Calculations on the recoil ejection of O from the surface of initially bare cubic TaN(100), then modified (N replaced by O: 5.2 per nm²) (single trajectory, topmost O bonded to 2 Ta atoms of the slab and given 9.127 eV of kinetic energy along the outward normal, 0.77 nm² supercell, T = 0 K) with r2SCAN molecular dynamics yield a strongest attractive force pulling the oxygen atom back towards the surface of 5.97 eV/Å, an oxygen height increase Δh at peak force of 0.71 Å, an emission angle with respect to the normal at the moment the oxygen escapes the surface of 30 degrees, a kinetic energy of O parallel to the surface at the moment of escape of 0.24 eV, a slab kinetic energy as the O atom clears the surface of 0.47 eV and a maximum displacement magnitude among slab atoms when the O recoil has just cleared the surface of 0.18 Å.

With r2SCAN on HSE06 geometries, we obtain for Al on Ga's site next to B on Ga's site in wurtzite GaN [P63mc] (charge +1, spin 1/2, about Cs symmetry, nucleus: N with 1 Al at 1.89 Å and 2 Ga at 1.94 Å, with the most spin) (remark: in a test radical the isotropic part was over 25% off the all-electron value) a ¹⁴N Fermi contact hyperfine constant of 51.5 MHz and a ¹⁴N anisotropic hyperfine constant b (A∥ = a + 2b) of 35.8 MHz.

With r2SCAN, we obtain for the recoil ejection of Ir from the surface of bare Ir(111) slab (Ir recoil launched 25° from the outward surface normal at a random unobstructed azimuth, the Ir being outermost with 9 Ir-Ir bonds to the surface, 0.76 nm² simulation cell, 0 K) (remark: this method missed its lab check on differences between elements' cohesive energies) an energy required to fully detach neutral Ir without re-optimisation of any atomic positions of 8.94 eV.

With r2SCAN, we obtain for Cd diffusing by the vacancy mechanism in Al3Sc [Pm-3m] (substitutional on the Al site, paired with V_Al) (remark: not checked against measurements) a solute–vacancy binding energy (positive = attractive) of 0.03 eV.

With optB88-vdW//rev-vdW-DF2, we obtain for Al(CH3CH(CH2)CH3)2(MeCp) adsorbed on Al-terminated D023-ZrAl3(110) (remark: the same calculation in rev-vdW-DF2 missed its lab check on binding energies) a ΔG_ads (harmonic approximation, 200 °C, 10 Pa) of 0.11 eV, a ΔG_ads (harmonic approximation, 300 °C, 10 Pa) of 0.42 eV and a ΔG_ads (harmonic approximation, 400 °C, 10 Pa) of 0.74 eV.

Calculations on O(ads) on Mo(321) with an existing (CH3)3CN coverage of 3.0 nm⁻² (surface cell area 1.67 nm²) with rev-vdW-DF2 (remark: the layer has a lower arrangement that the search missed; the search may have missed a lower arrangement of the layer) yield a closest O(ads)–Mo(surf) contact of 1.97 Å.

Calculations on a Zn atom (bonded to 4 O; 3.57 Å from the defect) at an O vacancy holding one H (charge +1; as H on metal; the missing O was bonded to 3 Ga; nearest metals Ga at 1.8 Å, Ga at 1.9 Å, Ga at 2.5 Å, Zn at 3.4 Å and Zn at 3.6 Å) in amorphous Ga-Zn oxide (Ga:Zn = 1:2) with r2SCAN (remark: not checked against measurements; a learned potential made the glass; includes a lasting rearrangement of the glass; without the cell's charged background, about 0.2 eV higher per unit of positive charge; with the core hole its sign may differ) yield a Zn 1s BE shift (initial state only) vs. mean Zn BE of the defect-free film of -0.02 eV and an initial-state Zn 1s core-level binding energy shift relative to the same atom in the defect-free structure of -0.11 eV.

With r2SCAN, we obtain for interstitially incorporated Pd in amorphous TaB2 (optimized from starting points in the largest free-volume pockets, avg. over sites) (remark: this method missed its lab check; a learned potential made the glass; other atoms move most in some hops; the glass settled further at some sites; single hops understate the barrier to diffusion) an E_m of the easiest single hop of 2.03 eV and a dissolution energy at the saddle point of the lowest-barrier hop, relative to bulk Pd of 2.82 eV.

Calculations on a Zn atom (bonded to 4 O; 3.25 Å from the defect) at interstitial H (charge -1; as a hydroxyl; nearest metals Ga at 2.1 Å, Ga at 2.3 Å, In at 2.4 Å, Zn at 2.7 Å and Zn at 3.2 Å) in a-InGaZnO (In:Ga:Zn = 2:3:1) with HSE06 on r2SCAN geometries (remark: such values missed their lab check; a learned potential made the glass; the structure isn't a minimum in HSE06; metals trap two of the electrons, and in HSE06 such forms are almost never as stable as charge +1) yield a QCC C_Q for Zn-67 of 18.3 MHz.

Calculations on F trapped at a vacancy of Al in Ti2AlN [P63/mmc] with r2SCAN (remark: not checked against measurements) yield a common logarithm of the vacancy content per matrix atom that puts half of the F in F–vacancy complexes at 100 °C of -28.0, a common logarithm of the vacancy content per matrix atom that puts half of the F in F–vacancy complexes at 400 °C of -15.8 and a common logarithm of the vacancy content per matrix atom that puts half of the F in F–vacancy complexes at 800 °C of -10.1.

Calculations on an In atom (with a share of the trapped electrons; neighbours O at 2.10, 2.18 and 2.26 Å; nearest metal In at 2.85 Å; 2.63 Å from the defect) at interstitial H (charge -1; as a hydroxyl; nearest metals In at 2.6 Å, In at 2.7 Å, In at 2.8 Å, In at 3.5 Å and In at 3.6 Å) in In2O3 with an amorphous structure with HSE06 on r2SCAN geometries (remark: such values missed their lab check, which had only other elements; a learned potential made the glass; the structure isn't a minimum in HSE06; it may ionize in a larger cell; metals trap two of the electrons, and in HSE06 such forms are almost never as stable as charge +1; includes a lasting rearrangement of the glass) yield a QCC C_Q for In-115 of -316 MHz and an EFG asymmetry parameter η of 0.82.

Calculations on the reaction Mg* + 2 Cl* + 2 Htfac(g) → Mg vacancy + Mg(tfac)2(g) + 2 HCl(g) (tfac = trifluoroacetylacetonate) at a top Mg atom (originally bonded to 5 Cl) on (10-14) facet of MgCl2 (1.56 nm² surface cell) with ωB97M-V//r2SCAN+rVV10 (remark: r2SCAN+rVV10 missed its lab check on which materials etch) yield a net reaction energy per atom removed of 2.06 eV.

Calculations on an interstitial Cu atom complexed with Hf-site Al in baddeleyite-type HfO2 (lowest formation energy configuration for each q) with r2SCAN (remark: not checked against measurements) yield a V_rel (q = 0) of 1.3 Å^3, a dE_f/dε for biaxial strain in the (001) plane, tension positive, q = 0 of 82 meV/% and a dE_f/dε (uniaxial stress ∥ [100], tensile ε > 0, q = 0) of 10 meV/%.

Calculations on an O vacancy with added F near the interface of SiO2 on the polar faces of 4H-SiC (a-SiO2, 2.6 Å from interface 1 with the Si-terminated (0001) face of 4H-SiC) with HSE06 (remark: one site in one model; not checked against measurements) yield an energy of the passivation reaction with atoms taken from or returned to F2 molecules, for a Fermi level in the middle of the 4H-SiC band gap (negative when exothermic) of -4.15 eV and a passivation ΔE (exothermic negative) for reaction with HF giving off 1/2 H2, Fermi level at gap center of 4H-SiC of -1.24 eV.

Calculations on an O atom (bonded to 3 In and 1 Zn; 3.15 Å from the defect) at an O vacancy (charge +2; the missing O was bonded to 4 In and 1 Zn; nearest metals In at 2.3 Å, In at 2.3 Å, Zn at 2.4 Å, In at 2.4 Å and In at 2.5 Å) in a-In-Zn-O (cation ratio In:Zn = 2:1) with LAK on r2SCAN geometries (remark: such values missed their lab check; a learned potential made the glass) yield an electric quadrupole coupling constant C_Q of the O-17 nucleus of -2.89 MHz.

Calculations on an O atom (neighbours Ga at 1.83 Å (which has 3 O), Ga at 1.84 Å (4 O), Zn at 2.05 Å (4 O); 2.84 Å from the defect) at interstitial H (charge -1; as H on metal; nearest metals Ga at 1.6 Å, Zn at 2.1 Å, Zn at 2.8 Å, Ga at 2.9 Å and Zn at 3.5 Å) in a-Ga-Zn-O (cation ratio Ga:Zn = 2:1) with HSE06 on r2SCAN geometries (remark: such values missed their lab check; a learned potential made the glass; usually not the lowest form at this charge; includes a lasting rearrangement of the glass; the sign means little, as η is near 1) yield an electric quadrupole coupling constant C_Q of the O-17 nucleus of 5.12 MHz and an EFG asymmetry parameter η of 0.95.